Calculated properties

With HSE06 ΔSCF on r2SCAN+rVV10 geometries, we obtain for a C atom (in C12H29N3Ta; bonded to 2 H, N and C; one of 4 alike) of the adsorbed product of the step O-H* + Ta(NtBu)(NEt2)3 → O-Ta(NtBu)(NEt2)2* + HNEt2 on hydroxylated α-Al<sub>2</sub>O<sub>3</sub>(0001) surface with 15.3 bridging OH groups per nm² (coverage 0.73 per nm²) (remark: its lab check passed, but had no case like this; the product may have lower forms) a BE(C 1s) relative to E<sub>vac</sub> of the surface prior to adsorption (single-line experimental calibration) of 289.27 eV.
With BEEF-vdW on rescaled rev-vdW-DF2 geometries, we obtain for Ta_Ti in TiSi<sub>2</sub>(131) (C54 phase, Si/Ti termination, site depth 4.6 Å) (axes a < b < c) (remark: the same calculation in rev-vdW-DF2 missed its lab check on pure metals) an E<sub>sub</sub> (Ta replacing Ti, solid Ta and Ti as references) of 0.17 eV.
With HSE06 on r2SCAN geometries, we obtain for an O atom (bonded to 3 In and 1 Zn; 3.75 Å from the defect) at interstitial H (charge -1; as a hydroxyl; nearest metals Zn at 2.5 Å, In at 2.6 Å, In at 2.6 Å, Zn at 2.7 Å and In at 2.9 Å) in non-crystalline In-Zn oxide of metal composition In:Zn = 2:1 (remark: such values missed their lab check; a learned potential made the glass; it may ionize in a larger cell; metals trap two of the electrons, and in HSE06 such forms are almost never as stable as charge +1; includes a lasting rearrangement of the glass) a ¹⁷O quadrupolar coupling constant C_Q of -1.87 MHz.
With r2SCAN+rVV10, we obtain for the reaction GaCl3(g) → GaCl2* + Cl* (dissociative adsorption; GaCl2 goes to the As atom and Cl to the In atom) at two bonded surface atoms (bare In and bare As) on unpassivated clean InAs(110) surface (1.57 nm² cell) a R(Ga-As) in the transition-state geometry, new bond of 2.34 Å, a R(Cl-In) in the transition-state geometry, new bond of 2.42 Å, a TS bond length of the Ga–Cl bond that is cleaved of 3.42 Å and a lower bound on ν‡ (imaginary mode, absolute value) of 56 1/cm.
With ωB97M-V/SMD//B3LYP-D4, we obtain for the aqueous CH3C(O)OOH oxidation of Si-C in Si(OSiH<sub>3</sub>)(OH)<sub>2</sub>-CH<sub>3</sub>, a cluster model for low-k organosilicate glass (3 further explicit waters, etchant at 1 mol/L, multistep oxidation) (remark: this method missed its lab check) a ΔE<sub>elec</sub> of the reactant complex vs. separated reactants of -45.9 kJ/mol, a ΔE<sub>elec</sub> of TS1 (Si–O formation, 4 H transfers) vs. separated reactants of 38.0 kJ/mol, a relative electronic energy of the adduct intermediate (separated reactants set to zero) of -1.9 kJ/mol and an electronic energy of the post-reaction complex with respect to the separated reactants of -386.2 kJ/mol.
With HSE06, we obtain for the (Au<sub>Si</sub>–Sb<sub>Si</sub>) defect complex in Si (in its lowest form at each charge) (remark: the spin is unsure) a minimum principal component of the elastic dipole tensor for q = 0 (positive = expansive) of -1.2 eV, a second-largest principal component of the elastic dipole tensor for charge state 0 (positive if the defect expands the lattice) of 13.0 eV and a largest eigenvalue of the defect force-dipole tensor at charge 0 (positive when the defect expands the lattice) of 14.1 eV.
With r2SCAN, we obtain for grain-boundary Ta in fcc Cu (Σ9 asymmetric tilt, planes (111)/(-1-15), axis [1-10]) (one solute atom per 1.00 nm²) (remark: not checked against measurements) a surface segregation energy from a substitutional site in bulk Cu, solute left at its as-cleaved site (negative if bound) of 0.44 eV.
With PBEsol ΔSCF on HSE06 geometries, we obtain for a Si atom (bonded to 2 O at 1.61 to 1.62 Å, 1 S at 2.11 Å and 1 Si at 2.33 Å; bonded to the added S; 1.3 Å into the amorphous SiO2 from the interface) at a Si dangling bond (backed by two O and one Si) with added SH (charge 0; 2.1 Å into the amorphous SiO2 from the interface) in a stack of SiO<sub>2</sub> on (110) silicon (remark: atoms' shifts narrowly missed their lab check; one small model of the interface; the frozen core made Si's shifts 12% too large in test molecules) an E<sub>B</sub>(Si 2p, with defect) − E<sub>B</sub>(Si 2p, same atom without defect) of 0.31 eV, a Si 2p ΔBE, initial-state part (with defect minus without, same atom) of 0.43 eV and a ΔE<sub>B</sub>^final(Si 2p), screening term only, vs. the same atom without the defect of -0.12 eV.
With r2SCAN on r2SCAN+rVV10 geometries, we obtain for a Si atom (bonded to 2 H, and to O and Hf of the surface) of intact adsorbed SiH2 on hydroxylated monoclinic HfO<sub>2</sub>(-111) surface (2.3 terminal OH/nm², 2.3 bridging OH/nm²) (coverage 0.76 per nm²) a Bader charge on Si in the ground state of 1.60 e, a Bader atomic charge q(Si) in the core-hole final state, hole charge counted of 1.31 e and a core-hole-induced increase in the adsorbate's Bader electron count (overestimates CT) of 0.49.
With HSE06 on r2SCAN geometries, we obtain for InGaZnO4 (R3m) with Br on 2.78% of the O sites (1.4×10²¹ cm⁻³) (crystal with Ga and Zn in separate layers, periodic array of neutral dopants, site beside 1 Ga and 3 Zn, at the undoped r2SCAN lattice, site symmetry m, no spin-orbit coupling) (remark: not checked against measurements) a free-electron density normalized to the dopant density (n/N<sub>dop</sub>) of 1 and a theoretical band gap E<sub>g</sub> of the undoped host of 2.995 eV.
With PBEsol on HSE06 geometries, we obtain for a Sr<sub>Al</sub> center in AlN (charge +1, spin 1, about Cs symmetry, nucleus: N with 4 Al at 1.86 to 1.91 Å, 2.77 Å from the atom with the most spin, mean of 2 alike) a ¹⁴N isotropic hyperfine coupling constant of 1.26 MHz, a ¹⁴N anisotropic hyperfine constant b (A∥ = a + 2b) of 1.77 MHz, a ¹⁴N nuclear quadrupole coupling constant of -0.08 MHz and an integrated spin magnetization in the atom's Voronoi volume of 0.067 electrons.
With DD-r2SCAN, we obtain for N on C's site next to interstitial H in C (Fd-3m) (net spin 1 μB at charge +1 and 0 μB at charge 0) a (+/0) thermodynamic transition level above the valence band edge of 0.99 eV and a (+/0) thermodynamic transition level below the conduction band edge of 4.60 eV.
Calculations on the recoil ejection of O from the surface of rutile-phase TiO<sub>2</sub>(110), bare (kick along the outward normal to the O atom, which has 2 O-Ti bonds to the surface and is outermost, 1.15 nm² cell at 0 K) with r2SCAN+rVV10 on r2SCAN geometries (remark: not checked against measurements) yield a ΔE for removal of neutral O to infinity (all atoms frozen) of 8.27 eV.
With PBEsol, we obtain for the type-B close-packed step edge with a triangular microfacet on the Ti-terminated (111) face of TiN (Fm-3m, cubic) (unreconstructed, one layer high, from the vicinal (332) surface with terraces 13.8 Å wide, lowest-energy edge termination in PBEsol at midway chemical potentials, whose least coordinated atom is Ti with 3 neighbours, with 0.67 more N atoms per period than the crystal and its terraces would have, mean over the Ti atoms with 3 neighbours within 2.53 Å) a displacement u<sub>⊥</sub> from the bulk lattice site (normal to the vicinal plane, positive outwards) of -0.11 Å, an average relative bond-length change Δd/d<sub>bulk</sub> of -4.3 % and an ε<sub>d</sub> − E<sub>F</sub> (occupied states only) of -2.54 eV.
Calculations on a near-interface V_C at SiO<sub>2</sub>/4H-SiC(1-100) (0.2 Å into the 4H-SiC from interface 1, at a site bonded to 1 O + 3 Si) with HISS (remark: one site in one model; the defect moves or rebonds away from this site; its rebonding leaves an atom further out short of a bond; the same calculation in HSE06 missed its lab check) yield a +1/0 trap level above the valence band edge of 4H-SiC of 1.93 eV.
Calculations on the short-circuited Mo(110)/Pca2_1-ZrO<sub>2</sub>(001)/Mo(110) heterostructure (8 cation planes thick, bcc Mo strained to fit the film, abrupt single-domain model, polarization counted from cubic fluorite, with 1/2 O added for each outermost cation at its top interface) with PBEsol on r2SCAN+rVV10 geometries (remark: not checked against measurements; such voltages were far off in lab checks, mostly with the wrong sign) yield a built-in bias V<sub>bi</sub> (TE minus BE electron barrier, D = 0) of -0.10 V.
With LAK on r2SCAN geometries, we obtain for an O atom (bonded to 1 In, 1 Ga and 2 Zn; 3.12 Å from the defect) at an O vacancy (charge +2; the missing O was bonded to 1 In and 2 Zn; nearest metals Zn at 2.0 Å, In at 2.2 Å, Zn at 2.4 Å, Ga at 2.7 Å and Ga at 2.7 Å) in amorphous form of InGaZnO<sub>4</sub> (remark: such values missed their lab check; a learned potential made the glass) a ¹⁷O quadrupolar coupling constant C_Q of -2.22 MHz.
Calculations on gaseous Se(vinyl)Cl (name: chloro(vinyl)selenium) with G0W0@ωB97X-D3(BJ)//ωB97X-D3(BJ) yield an electron binding energy of occupied level 1, numbered downward from the highest with degenerate levels taken together of 8.7 eV, an electron binding energy of occupied level 2, numbered downward from the highest with degenerate levels taken together of 11.3 eV, an electron binding energy of occupied level 3, numbered downward from the highest with degenerate levels taken together of 11.5 eV, an electron binding energy of occupied level 4, numbered downward from the highest with degenerate levels taken together of 12.8 eV, an electron binding energy of occupied level 5, numbered downward from the highest with degenerate levels taken together of 12.9 eV and an electron binding energy of occupied level 6, numbered downward from the highest with degenerate levels taken together of 13.4 eV.
Calculations on interstitial Na in Bi3SbTe6 (R-3m) (an ordered alloy, in the growth that favours it most, with chemical potentials relative to the elements of -1.78 eV for Na) with r2SCAN+rVV10 with HSE06 band edges (remark: a lower state may be missing; not checked against measurements) yield a ΔE<sub>f</sub>(q = +1) with the Fermi energy at the VBM of 0.25 eV and an E<sub>form</sub> (E<sub>F</sub> at midgap) of 0.60 eV.
With r2SCAN+rVV10, we obtain for a parallel bilayer of GaSe-type AlTe with its upper layer shifted 1/6 of the cell's long diagonal from AbbA AbbA stacking (sites lettered from the bottom, anions in capitals, AbbA BccB is at 1/3) (remark: not checked against measurements) a ΔE vs. AbbA BccB stacking of 47.09 meV per unit cell, an interlayer separation measured between the facing planes of atoms of 4.042 Å and a potential step ΔV (upper minus lower vacuum) of -2.7 mV.
With binary-encounter-Bethe (BEB) theory on Hartree-Fock orbitals with an ωB97M-V threshold, we obtain for gaseous Ge(NH2)2 (name: diamidogermanium) (remark: this method missed its lab check; its ionization threshold is unsure) a maximum total EI cross section of 8.67 Å².
With ωB97M-V/SMD//B3LYP-D4, we obtain for the aqueous oxidation of the Ge-Si bond of Ge(OH)2F-SiH3 (a cluster model of SiGe) by HO2⁻ (3 further explicit waters, etchant at 1 mol/L, multistep oxidation) (remark: this method missed its lab check; the change with temperature is unreliable; another path, with a much lower barrier, may be taken instead; ωB97M-V's barriers for Ge and SiGe are far above those from measured etch rates) a Gibbs free energy barrier at 80 °C (largest rise from the reactants or any preceding minimum) of 40.5 kJ/mol and a log10 of the pseudo-first-order Eyring rate constant per bond in s⁻¹ at 80 °C and 1 mol/L etchant of 6.9.
Calculations on the Al(100) surface carrying 6.3 adsorbed iodine atoms per nm², with no termination before adsorption (1.27 nm² cell) with r2SCAN+rVV10 (remark: a rebuilt layer, which a real surface needn't reach; from a provisional projection) yield a mean I-Al ICOHP for added iodine bonded to 2 Al of -3.19 eV and a mean I-Al bond order (ICOBI) for added I bonded to 2 Al of 0.53.
Calculations on Ge dangling bond back-bonded to two Ge and one O near the SiO<sub>2</sub>/Ge(001) interface (0.6 Å into the Ge from interface 1) with HSE06 (remark: one site in one model; this method failed its lab check on Si and SiC; includes rebonding) yield an offset ΔQ of the potential energy minima in the configuration coordinate diagram, +1/-1 of 12.9 amu^½ Å.
Calculations on a bilayer of BiTeCl (Te-Bi-Cl from the bottom) in AbC BaC stacking (sites lettered from the bottom, anions in capitals) with r2SCAN+rVV10 (remark: not checked against measurements) yield a valence band edge vs. the vacuum level above the top surface (at 0.24 of the way along Γ→K) of -7.098 eV, a layer 1 contribution to the VBM (layers counted from the bottom) of 6 %, a layer 2 contribution to the VBM (layers counted from the bottom) of 94 %, a conduction band minimum at Γ relative to the top vacuum level of -5.829 eV, a wavefunction weight on layer 1 from the bottom at the conduction band edge E<sub>c</sub> of 93 % and a wavefunction weight on layer 2 from the bottom at the conduction band edge E<sub>c</sub> of 7 %.
With r2SCAN, we obtain for HfO<sub>2</sub> in the tetragonal P42/nmc structure with S substituted on 6.25% of the anion sites (stress-free, Hf32O60S4 cell) (remark: not checked against measurements; the tetragonal cell is distorted, and is tetragonal only on average) a pseudocubic short-axis length of 5.151 Å, an intermediate axis length of the pseudocubic unit cell of 5.159 Å and a length of the longest pseudocubic cell edge of 5.308 Å.
Calculations on the etch step (*O)3SiF + COF2(g) → (*O)2SiF2 + *OCOF (COF2 breaking the Si-O back bond) on amorphous SiO2 with 4.1 F per nm² (at the Si that starts bonded to F at 1.56, O at 1.61, O at 1.62 and O at 1.64 Å, whose 1.64 Å bond breaks, 1.45 nm² cell) with rev-vdW-DF2//r2SCAN+rVV10 (remark: r2SCAN+rVV10 missed its lab check on barriers; one patch of a glass that a learned potential made; one site of one small amorphous model; the surface is metastable, as it has a lower form) yield an activation energy from the adsorbed state of 1.66 eV, a ΔE‡ measured from the separated reactants of 1.36 eV, an E<sub>a</sub> (reverse) of 2.94 eV and an overall activation energy (maximum energy increase from any state to any subsequent state) of 1.66 eV.
Calculations on the aqueous conversion of [Ru(C3H2O4)2(OH)(H2O)]²⁻ (octahedral, doublet, ligand bound by 4 carboxyl O) to [Ru(C3H2O4)2(OH)(H2O)2]²⁻ (octahedral, doublet, ligand bound by 3 carboxyl O) (balanced by liquid water; ligand, in any protonation state: malonate) with LC-ωPBE-D3(BJ)/SMD//B3LYP-D4 with no outer waters (remark: not checked against measurements) yield a standard Gibbs free energy change at 25 °C of 30.0 kJ/mol.
With r2SCAN, we obtain for a free-standing 1.2 nm thick (10-10) film of Al3Ir (P63/mmc) (10 atomic layers, both faces Al-terminated) (remark: this method missed its lab check on elements' work functions; partly reconstructed from the ideal cut) a WF of 4.19 eV.
With HSE06 (relaxed in HSE06), we obtain for nitrogen incorporated in place of oxygen in an amorphous Ga-Zn-O network (Ga-to-Zn ratio of 1 to 2) (mean over sites) (remark: a learned potential made the glass; not checked against measurements, and a related check on crystals missed; the RPA puts such levels lower in energy) a (+/-) thermodynamic transition level below the conduction band edge of 1.27 eV.
With LAK ΔSCF on r2SCAN geometries, we obtain for a Ga atom (with a share of the trapped electrons; neighbours O at 1.88, 1.90 and 1.92 Å; nearest metal In at 2.60 Å; 2.47 Å from the defect) at interstitial H (charge -1; as a hydroxyl; nearest metals Ga at 2.5 Å, Ga at 2.6 Å, In at 2.8 Å, In at 3.0 Å and In at 3.1 Å) in non-crystalline In-Ga oxide of metal composition In:Ga = 1:2 (remark: not checked against measurements; a learned potential made the glass; metals trap two of the electrons, and in HSE06 such forms are almost never as stable as charge +1; includes a lasting rearrangement of the glass; without the cell's charged background, about 0.2 eV higher per unit of positive charge) a ΔBE(Ga 2p) relative to the Ga mean in the defect-free film of -0.04 eV.
Calculations on the (Ca<sub>Ga</sub>–Sn<sub>Ga</sub>) defect complex in GaN (charge 0, atom: N with 2 Ga at 1.91 Å, 1 Sn at 2.00 Å and 1 Ca at 2.26 Å, 2.0 Å from the defect) with r2SCAN yield a ground-state Bader charge of N of -1.64 e and a N Bader charge variation ΔQ with respect to the perfect lattice of -0.03 e.